Computed values

- hafnium indium carbide MAX phase, neutral Hf-on-In antisite, 32-atom supercell, referenced to the pure elements: DFT-PBE (remark: doubtful: it includes the strain energy of another functional's geometry) formation energy 1.53 eV
- MoTaSe$_3$Te (P3m1), neutral Mo self-interstitial, 24-atom supercell, referenced to the pure elements: PET-MAD-S 1.6 (machine-learned potential) (remark: doubtful: it includes the strain energy of another functional's geometry) formation energy 1.43 eV
- NbTa$_2$C$_3$ (P$\bar{3}$m1), neutral Nb-on-Ta antisite, 24-atom supercell, referenced to the pure elements: revTPSS (remark: doubtful: it includes the strain energy of another functional's geometry) formation energy 0.04 eV
- ordered Sn$_{0.125}$Ge$_{0.625}$Si$_{0.25}$ (R3m), neutral Si-on-Ge antisite (site 4 of 5), 32-atom supercell, referenced to the pure elements: DFT-PBE formation energy 0.07 eV